Calculations on PdLi2O2 [C2/c] with DFT (LDA) yield a density of states N(E) averaged over approximately EF ± 0.4 eV of 0.528 states/eV per atom.

Calculations on a nanosheet of ordered GaTe0.5Se0.5 (+0.5% biaxial strain in its plane) with DFT (r2SCAN) yield a strain-induced change in total energy of 0.307 meV/atom and a mean in-plane stress (σxx + σyy)/2 (negative in compression) of 0.449 N/m.

In experiments on ZnSe (P63mc), the band gap is 2.83 eV (wurtzite, 300 K). Calculations on wurtzite ZnSe [P63mc] (started as wurtzite) with GW (G0W0@PBE) yield a computed minimum direct band gap of 2.168 eV.

With DFT (LDA), we obtain for InAgAuPd [F-43m] (-0.75% biaxial strain in the (111) plane) a density of states N(E) averaged over approximately EF ± 0.2 eV of 0.311 states/eV per atom, a mean Fermi velocity ⟨vF⟩ of 11.77 10⁵ m/s, a strain-induced change in total energy of 1.750 meV/atom and a mean in-plane stress σ∥ (positive = tensile) of -2.158 GPa.

With DFT (LDA), we obtain for WNbS2Se2 [P3m1] (-2.4% biaxial strain in the (0001) plane, other dimensions held) a density of states N(E) averaged over approximately EF ± 0.2 eV of 0.463 states/eV per atom, a strain-induced change in total energy of 18.91 meV/atom and a mean in-plane stress σ∥ (positive = tensile) of -6.669 GPa.

Calculations on CdI2-type CoBr2 with rev-vdW-DF2 (remark: without LO-TO splitting) yield a highest phonon wavenumber at q = 0 (without LO–TO splitting) of 187 cm^-1.

With DFT-PBEsol, we obtain for Al2InYN4 [C2/m] a formation energy of -0.98 eV per atom.

With DFT-PBE, we obtain for Al2Mo [Fm-3m] a frequency of the lowest Γ-point optical mode (negative values denote imaginary frequencies) of 258.3 cm^-1.

With DFT-PBE, we obtain for CoMnF2Cl2 [Cmmm] a crystal density of 3.749 g cm⁻³, an average nearest-neighbour interatomic distance of 2.233 angstrom, a lattice parameter a of 6.867 angstrom, a b of 8.354 angstrom, a c-axis lattice parameter of 3.439 angstrom and an average of the 2 shortest interatomic distances from the Mn site of 2.147 angstrom.

Calculations on ReMoS3Se [P3m1] (+1% biaxial strain in the (0001) plane) with PBE+D3(BJ) yield an out-of-plane strain ε⊥ for the (0001) orientation of -0.842 %.

With MACE-MPA-0 (machine-learned potential), we obtain for Ba2HgB2O6 [R-3m] (at 2.5 GPa) a cell volume per atom of 14.3 Å^3/atom.

With DFT-PBE, we obtain for ordered CsCl0.5Br0.5 [P4/mmm] a cell volume per atom of 39.8 Å^3/atom.